DFT results

We ran r2SCAN on the (100) surface of Ag3AlO4 in P-43n (slab: large) and found that its adsorption energy of F by r2SCAN is 0.58 eV.

When ordered Ga0.2Al0.8P in P21, #4 is calculated with HSE06 with spin-orbit coupling, the excess of the least direct gap over the band gap by HSE06 with spin-orbit coupling is 0.40 eV and the narrowing of HSE06's band gap by spin-orbit coupling is 0.02 eV.

We ran r2SCAN+rVV10 on intermetallic PdAuBi3 in P21/m, #11 and found that its volume is 26 Å³/atom.

When C2GeZr3 in P63/mmc, #194 is calculated with r2SCAN, the volume is 15 Å³/atom.

We ran r2SCAN on GaNOZn in Pmn21, #31 and found that its volume is 12 Å³/atom.

When intermetallic Mg2Ag3Ga in Cmmm, #65 is calculated with r2SCAN, the calculated band gap is 0.0 eV.

When Sr2BiRuO6 in C2/m is calculated with r2SCAN, the energy of formation is -2.0 eV/atom.

When AlGeSi8Ti5 in P-1, #2 is calculated with r2SCAN, the density is 4.34 g/cm³, the energy above competing phases is 72 meV/atom, the cohesive energy is 5.03 eV/atom and the states at Fermi level is 0.42 per eV per atom.

When the rubidium manganese gallium nitride Rb2MnGaN4 in P2/c, #13 is calculated with r2SCAN, the volume is 19 Å³/atom.

We ran r2SCAN on a (101) slab of magnesium nickel germanide MgNi2Ge in Pnma, #62 (no spin) and found that its surface energy is 1.3 J/m2.

When a (001) slab of lithium magnesium oxide Li2MgO2 in P42/nmc, #137 is calculated with r2SCAN, the surface energy is 0.9 J/m2.

When Ge7S8Tl2 in P21/c, #14 is calculated with HSE06, the calculated band gap is 1.0 eV.

When a (001) slab of lanthanum tantalum nitride La3Ta3N8 in Pc, #7 is calculated with r2SCAN, the surface energy is 1.3 J/m2.

We ran r2SCAN+rVV10 on full-Heusler GeRu2V and found that its bulk modulus is 266 GPa.

When Sn3SiSe4 in Pmc21 is calculated with r2SCAN+rVV10, the net moment is 0.0 μB/atom.

In experiments on MoO3 (Pnma), the electronic permittivity is 5.31. When MoO3 in Cc is calculated with r2SCAN, the electronic permittivity by r2SCAN is 4.36.

We ran HSE06 on Cu2LiPS4 in Pmn21, #31 and found that its calculated least direct gap is 2.37 eV.

When the strontium magnesium ruthenium silicide Sr2MgRuSi2 in P4/nmm, #129 is calculated with r2SCAN, the net moment is 0.0 μB/atom.

When the rhodium cadmium zinc antimonide Rh8CdZn7Sb8 in Immm, #71 is calculated with r2SCAN+rVV10, the energy of formation is -0.4 eV/atom.

When Ag8Ga6GeMnO8S8 in P1, #1 is calculated with r2SCANh (remark: the magnetic order is undecided), the largest atomic moment is 4.06 μB, the magnetisation is 0.10 T and the lead of parallel spins over the best other order is 0.0 meV per magnetic atom.

When Rb2Ba2SeS2 in R-3m is calculated with HSE06, the calculated least direct gap is 3.31 eV, the calculated band gap with spin-orbit coupling is 3.17 eV, the density is 3.89 g/cm³ and the energy above competing phases is 102 meV/atom.

We ran band alignment in G0W0 (on r2SCAN's bands) on a (0001) slab of O11Sb2W2 in R32, #155 and found that its ionisation energy by G0W0 is 10.63 eV and its electron affinity by G0W0 at the most stable face is 5.25 eV.

When the strontium titanium ruthenium antimonide SrTi2RuSb in P4/nmm, #129 is calculated with r2SCAN, the energy of formation is -0.7 eV/atom.

We ran r2SCAN+rVV10 on Zr2NbTe2 in I4/mmm (no spin) and found that its density is 7.16 g/cm³, its cohesive energy is 5.48 eV/atom and its states at Fermi level is 0.507 per eV per atom.